Calculated properties

Compound; Case; Theory; Shortest Si–Mo interatomic distance [Å]; net Bader charge of the Si solute atom [e]; Expansion normal to the boundary relative to the clean boundary [Å]
Si at the Σ3 (111)[1-10] symmetric tilt grain boundary in bcc Mo; substitutional solute on the Mo site, 5.82 atoms nm⁻²; r²SCAN; 2.40; -0.56; -0.23